First-principles data

Q: What does r2SCAN on HSE06 geometries give for a pair made of interstitial hydrogen and niobium replacing hafnium in monoclinic HfO₂ in P2₁/c, No. 14 (charge -1, spin 1/2, about C1 symmetry, nucleus: Hf with 7 O at 2.01 to 2.27 Å, 3.9 Å from the atom with the most spin)?
A: The atomic spin population (Voronoi partitioning) is 0.006 electrons.

Task: estimate the r2SCAN on HSE06 geometries result for a pair made of vanadium replacing silicon and sulfur replacing carbon in 4H-SiC in P6₃mc, No. 186 (4H polytype, charge 0, spin 3/2, on the quasi-cubic site of C and the quasi-cubic site of Si, about Cs symmetry, nucleus: Si with 4 C at 1.83 to 1.93 Å, 2.71 Å from the atom with the most spin, mean of 2 alike).
Answer: atomic spin population (Voronoi partitioning) 0.028 electrons

Task: estimate the HSE06 result for a pair made of interstitial hydrogen and aluminum replacing lanthanum in A-La₂O₃ (charge 0, spin 1/2, about C1 symmetry, nucleus: La with 7 O at 2.33 to 2.80 Å and 1 H at 2.69 Å, with the most spin) (remark: this charge is never the stable one; the cell is far too small for this state).
Answer: atomic spin population (Voronoi partitioning) 0.138 electrons, spin-up minus spin-down s occupation in the atom's PAW sphere 0.002 electrons, PAW-sphere p spin population of the atom 0.006 electrons, d contribution to the site's PAW-sphere spin magnetisation 0.051 electrons and f-orbital spin population in the atom's PAW sphere 0.012 electrons

Task: estimate the DD-PBE0 on HSE06 geometries result for a pair made of strontium replacing hafnium and lanthanum replacing zirconium in ordered Hf₀.₅Zr₀.₅O₂ in Pc, No. 7 (polar orthorhombic phase, Hf and Zr in alternate (001) planes, charge 0, spin 1/2, about C1 symmetry, nucleus: Hf with 7 O at 2.06 to 2.23 Å, 3.19 Å from the atom with the most spin) (remark: the defect's images may have set the spin's place).
Answer: atomic spin population (Voronoi partitioning) -0.006 electrons

Task: estimate the HSE06 result for a pair made of interstitial hydrogen and a phosphorus vacancy in zinc-blende GaP in F-43m, No. 216 (charge -1, spin 1/2, about Cs symmetry, nucleus: Ga with 4 P at 2.35 to 2.37 Å, 3.97 Å from the atom with the most spin).
Answer: atomic spin population (Voronoi partitioning) 0.029 electrons, spin-up minus spin-down s occupation in the atom's PAW sphere 0.009 electrons, PAW-sphere p spin population of the atom 0.014 electrons and d contribution to the site's PAW-sphere spin magnetisation 0.004 electrons

Task: estimate the HSE06 result for a pair made of a tin substitutional and a gold substitutional in c-Si (charge 0, spin 1/2, about Cs symmetry, nucleus: Sn with 3 Si at 2.54 to 2.55 Å and 1 Au at 2.67 Å, part of the defect, 3.83 Å from the atom with the most spin).
Answer: atomic spin population (Voronoi partitioning) 0.003 electrons, spin-up minus spin-down s occupation in the atom's PAW sphere -0.002 electrons, PAW-sphere p spin population of the atom -0.003 electrons, d contribution to the site's PAW-sphere spin magnetisation 0.005 electrons and f-orbital spin population in the atom's PAW sphere 0.001 electrons

Task: estimate the DD-PBE0 on HSE06 geometries result for calcium replacing tin in cassiterite (SnO₂) (charge 0, spin 1, about C2v symmetry, nucleus: Sn with 6 O at 2.00 to 2.13 Å, 2.13 Å from the atom with the most spin, mean of 2 alike).
Answer: atomic spin population (Voronoi partitioning) -0.006 electrons

Q: What does r2SCAN on HSE06 geometries give for interstitial zinc in zinc-blende Si₀.₅Ge₀.₅ in F-43m, No. 216 (an ordered alloy, charge +1, spin 1/2, about Td symmetry, nucleus: Si with 4 Ge at 2.40 Å, 7.22 Å from the atom with the most spin, mean of 4 alike)?
A: The atomic spin population (Voronoi partitioning) is 0.001 electrons.

Task: estimate the PBEsol on HSE06 geometries result for a pair made of yttrium replacing zirconium and silicon replacing zirconium in baddeleyite (ZrO₂) (charge 0, spin 1/2, about C1 symmetry, nucleus: Zr with 7 O at 2.05 to 2.22 Å, 2.19 Å from the atom with the most spin) (remark: a lower, rearranged state exists).
Answer: atomic spin population (Voronoi partitioning) -0.011 electrons

Q: What does r2SCAN on HSE06 geometries give for a pair made of interstitial hydrogen and lanthanum replacing hafnium in hafnon (HfSiO₄) (charge +2, spin 1, about C1 symmetry, nucleus: La with 8 O at 2.33 to 2.47 Å and 1 H at 2.65 Å, part of the defect, 4.78 Å from the atom with the most spin) (remark: the defect's images may have set the spin's place)?
A: The atomic spin population (Voronoi partitioning) is 0.010 electrons.